Calculated properties

Formula	Space group	Functional	Rigidity modulus [GPa]	Young's modulus [GPa]	ν	Density [g/cc]	Bulk modulus [GPa]	A^U
As2Cu4La	P42/mnm	DFT-r2SCAN	30.0	82.2	0.37	7.86	104	3.0